Simulation summary

compound, case, theory, remark, E(impurity at interface) − E(impurity in bulk Si) [eV], upward shift of the SiO₂ band edges relative to silicon caused by the dopant [eV]
"Se in place of Si at the interface of SiO2 on Si(110), abrupt model", 1.59×10¹⁴ per cm², r2SCAN, another sort of site lies lower; an idealized interface; this method failed its lab check, -1.19, 0.01